formula & system & functional & O Bader charge q (ground state) [e] & Bader charge difference Δq of O (defective minus pristine crystal) [e] \\
\hline
low quartz (SiO$_{2}$) & Na interstitial defect next to a substitutional Zr impurity at the Si site, charge +1, atom: O with 1 Si at 1.62 Å, 1 Zr at 1.98 Å and 1 Na at 2.37 Å, 2.0 Å from the defect & r2SCAN & -1.49 & 0.14 \\